We ran HISS on V_O–N complex near the a-La2O3/a-SiO2 interface (1.8 Å into the a-La2O3 from interface 1) (remark: one site in one model; shallow levels aren't counted; the passivant doesn't stay bonded at the defect; the defect moves or rebonds away from this site; includes a wider rearrangement of the stack; a more oxidized form may be more stable; its depth differs with its charge) and found that its stable charge state at the VBM of amorphous La2O3 is 5 e and its equilibrium charge state at EF = EC in a-La2O3 is -1 e.